Within PET-MAD-S 1.6 (machine-learned potential), In2GaAlSb4 (P3m1) (-1.2% biaxial strain in the (0001) plane) is found to have an energy relative to the unstrained cell of 2.941 meV/atom and a mean in-plane stress, positive in tension of -1.239 GPa.
orthorhombic SiO2 (C222_1) ((100)-plane biaxial strain: -4.5%) was studied in MACE-MPA-0 (machine-learned potential), where its energy relative to the unstrained cell equals 19.11 meV/atom and its mean in-plane stress, positive in tension equals -4.507 GPa.
A sheet of W2MoS4Se2 (+1.5% biaxial strain in its plane) was studied in GFN1-xTB (tight binding), where its energy relative to the unstrained cell equals 5.103 meV/atom and its mean in-plane stress, positive in tension equals 1.731 N/m.
NbTiO4 (P4/mmm) (+1.6% uniaxial strain along [001], other dimensions held) was studied in MACE-MPA-0 (machine-learned potential), where its energy relative to the unstrained cell equals 4.063 meV/atom and its uniaxial stress, positive in tension equals 7.936 GPa.
tetragonal Si2GeSn (P-4m2) (uniaxial strain ∥ [110]: +1.6%) was studied in DFT-PBE, where its energy relative to the unstrained cell equals 1.593 meV/atom and its uniaxial stress, positive in tension equals 1.357 GPa.
Within MACE-MPA-0 (machine-learned potential), hexagonal LiFeO2 (P6_3mc) (under biaxial strain of +1.5% in the (0001) plane, other dimensions fixed) (remark: not the ground state) is found to have an energy relative to the unstrained cell of 4.968 meV/atom and a mean in-plane stress, positive in tension of 5.330 GPa.
Within DFT (LDA), tetragonal Ge3Si (P-4m2) ((100)-plane biaxial strain: -1%) is found to have an energy relative to the unstrained cell of 2.501 meV/atom and a mean in-plane stress, positive in tension of -1.914 GPa.
orthorhombic Sb2SSeI2 (Pmn2_1) (+2.4% strain along [010], no Poisson relaxation) was studied in PBE+D3(BJ), where its energy relative to the unstrained cell equals 1.615 meV/atom and its uniaxial stress, positive in tension equals 0.727 GPa.
Within GFN1-xTB (tight binding), orthorhombic BN (Fmm2) ((010)-plane biaxial strain: +1.5%) is found to have an energy relative to the unstrained cell of 13.37 meV/atom and a mean in-plane stress, positive in tension of 14.87 GPa.
trigonal WNb2C3 (P-3m1) (under biaxial strain of +2% in the (0001) plane, other dimensions fixed) was studied in DFT-PBE (remark: doubtful), where its energy relative to the unstrained cell equals 19.25 meV/atom.
Within EAM (force field), monoclinic PtPdAu2 (P2/m) (uniaxial strain ∥ [001]: +0.5%) is found to have an energy relative to the unstrained cell of 0.110 meV/atom and a uniaxial stress, positive in tension of 0.444 GPa.
Within PET-OMAD-S (machine-learned potential), tetragonal Ti2Ru3RhAl2 (P4/mmm) ((001)-plane biaxial strain: -1%) is found to have an energy relative to the unstrained cell of 3.419 meV/atom and a mean in-plane stress, positive in tension of -4.011 GPa.